[HSE06 + spin-orbit coupling] triclinic C14H28N2O12Zn (P-1, triclinic), free carriers (electrons) (remark: The electrons are so heavy that they may hop rather than move in bands, which the calculation assumes): thermopower at 600 K for a doping level of 1e+18 cm⁻³ = -706 μV K⁻¹, thermopower at 600 K for a doping level of 1e+19 cm⁻³ = -508 μV K⁻¹, thermopower at 600 K for a doping level of 1e+20 cm⁻³ = -307 μV K⁻¹, thermopower at 600 K for a doping level of 1e+21 cm⁻³ = -89 μV K⁻¹
[DFT (r2SCAN)] orthorhombic Ti3Se (Cmcm, orthorhombic): electrical resistivity along the a axis at 300 K = 89 μΩ cm, 300 K resistivity in the b direction = 88 μΩ cm, electrical resistivity along the c axis at 300 K = 84 μΩ cm
[hybrid DFT (HSE06)] monoclinic Sr3HfV2O9 (C2, monoclinic): electronic dielectric constant = 4.90, RI = 2.21, optical birefringence = 0.043, reflectance in the transparent region below the gap = 0.143, electronic polarizability = 24.9 Å³ per formula unit
[DFT (r2SCAN)] rhombohedral MgSnF6 (R-3, rhombohedral), at 600 K: lattice thermal conductivity along the a axis within a single 100 nm grain = 2.5 W m⁻¹ K⁻¹, intragranular κ_lat along the b axis (grain size 100 nm) = 2.5 W m⁻¹ K⁻¹, lattice contribution to the thermal conductivity along c within one grain of size 100 nm = 3.2 W m⁻¹ K⁻¹
[HSE06 + spin-orbit coupling] cubic double perovskite Ba2BiSbO6, free carriers (electrons): thermopower at 900 K for a doping level of 1e+18 cm⁻³ = -640 μV K⁻¹, thermopower at 900 K for a doping level of 1e+19 cm⁻³ = -442 μV K⁻¹, thermopower at 900 K for a doping level of 1e+20 cm⁻³ = -251 μV K⁻¹, thermopower at 900 K for a doping level of 1e+21 cm⁻³ = -96 μV K⁻¹
[DFT (r2SCAN)] tetragonal GeSiO4 (I-4, tetragonal): dω/dP of the highest-frequency phonon = -8.7 cm-1/GPa, Gruneisen parameter of the highest phonon mode = -0.23, minimum mode Grüneisen parameter γ_min (ω ≥ 50 cm-1) = -0.23, B_0 = 27 GPa
[DFT (r2SCAN)] PdPtTeO6 (P-31c): phonon contribution to the Helmholtz free energy (T = 50 K) = 71 meV per atom, phonon contribution to the Helmholtz free energy (T = 100 K) = 70 meV per atom, phonon contribution to the Helmholtz free energy (T = 200 K) = 62 meV per atom, phonon contribution to the Helmholtz free energy (T = 298 K) = 47 meV per atom, phonon contribution to the Helmholtz free energy (T = 600 K) = -35 meV per atom, phonon contribution to the Helmholtz free energy (T = 1000 K) = -197 meV per atom
[DFT (r2SCAN)] hexagonal WCo3 (P-6m2, hexagonal), XPS Co 2p signal, reference: CoTe2, in space group 164: Fermi-referenced E_B = 778.22 eV, core-level shift = 0.16 eV, core-level binding energy shift due to initial-state effects = 0.77 eV, screening contribution to the core-level shift = -0.61 eV